First-principles data

| compound | space group | system | theory | remark | result |
|---|---|---|---|---|---|
| reaction of adsorbed cyclo[C(C(C)(CH₃))CCC(CH)CHCH] with adsorbed O to adsorbed cyclo[C(C(C)(CH₃))CCC(C)CHCH] and OH on Ru(0001) | - | - | optB88-vdW//rev-vdW-DF2 | the same calculation in rev-vdW-DF2 missed its lab check | activation energy relative to the separately adsorbed reactants 1.78 eV |
| gas-phase dissociation SiCl3(NMe2)⁺ → SiCl2(NMe2) + Cl⁺ | - | - | ωB97M-V//ωB97X-D3(BJ) | not checked against measurements | dissociation energy D_0 9.23 eV |
| InGaZnO₄ | P2/m | interstitial Fe atom (Feᵢ), ordered cation arrangement, most stable configuration along its hopping path | DFT (PBEsol) | a rival form or path lies close; not checked against measurements | relaxation volume at charge +2, Fermi level at the top of the valence band 20.7 Å^3; Ω_rel for q = +2 with E_F at the conduction-band minimum 27.3 Å^3 |
| vapor-phase conversion of W(CO)₅ into WHCl(CO)₅ via HCl oxidative addition | - | - | transition-state theory with Eckart tunneling on CCSD(T)//ωB97X-D3(BJ) | the same calculation in ωB97M-V missed its lab check on rates; overstated, as the saddle lies below the reactants; may be far slower at low pressure; its basis overbinds saddles with such heavy atoms, so the barrier is probably too low | log10 k at 100 °C (high-pressure limit, k in cm³ molecule⁻¹ s⁻¹) -9.6; log10 k at 200 °C (high-pressure limit, k in cm³ molecule⁻¹ s⁻¹) -10.0; log10 k at 300 °C (high-pressure limit, k in cm³ molecule⁻¹ s⁻¹) -10.4; log10 k at 400 °C (high-pressure limit, k in cm³ molecule⁻¹ s⁻¹) -10.6 |